Calculated properties

Calculations on rhombohedral SbN9 (space group R-3) with G0W0+BSE yield an Eb^exc of the direct-exciton ground state of 1.196 eV and a n(589 nm) with excitonic effects of 2.047. Calculations on VGa (space group Cmcm) (on the lattice of TaGa) with HSE06 (remark: without LO-TO splitting) yield a highest phonon wavenumber at q = 0 (without LO–TO splitting) of 266 1/cm.